First-principles data

| Compound | Symmetry | Method | Result |
|---|---|---|---|
| CsPbSn | P4/nmm | r²SCAN | N(E$_{F}$) including spin-orbit coupling 0.25 per eV per atom |
| V$_{6}$ZnGa$_{2}$ | P$\bar{1}$ | r²SCAN | electric field gradient (EFG) V$_{zz}$ at zinc nuclei -3.77 ×10²¹ V/m²; Zn-site field-gradient asymmetry parameter 0.95; magnitude of e²qQ/h at the Zn site 11.1 MHz; highest zero-field quadrupole resonance frequency of the Zn nuclei 2.97 MHz; electric field gradient (EFG) V$_{zz}$ at gallium nuclei -6.22 ×10²¹ V/m²; Ga-site field-gradient asymmetry parameter 0.48 |
| Mg$_{3}$Rh$_{4}$As | I4/mmm | r²SCAN | compression modulus 151 GPa |
| La$_{2}$NiPt$_{3}$In$_{2}$ | P3m1 | r²SCAN | CIE L* 75; CIELAB red-green coordinate a* -1; CIELAB yellow-blue coordinate b* 4; CIELAB chroma 4 |
| SrSnTe$_{2}$ | R$\bar{3}$m | r2SCAN+rVV10 | band gap pressure coefficient -17.5 meV/GPa; calculated dE_g/d ln V 0.71 eV; calculated dE_g^dir/d ln V 0.71 eV; hydrostatic bulk modulus 40.4 GPa |
| Rb$_{2}$AgPbF$_{6}$ | Fm$\bar{3}$m | r²SCAN | reflectivity (450 nm) 1 %; reflectivity (550 nm) 0.0 %; reflectivity (633 nm) 19 %; reflectivity (650 nm) 40 % |
| La$_{2}$Pd$_{3}$Zn$_{5}$ | Ibam | r²SCAN | nearest-neighbour Pd–Zn distance 2.54 Å; d$_{NN}$(Zn–Zn) 2.54 Å; nearest-neighbour La–Pd distance 3.13 Å |
| C32H24N2O2 | P-1 | r2SCAN+rVV10 | mean atoms-in-molecules (AIM) basin volume for C 10.5 Å³; mean atoms-in-molecules (AIM) basin volume for H 6.2 Å³; mean atoms-in-molecules (AIM) basin volume for O 17.0 Å³; mean atoms-in-molecules (AIM) basin volume for N 10.7 Å³ |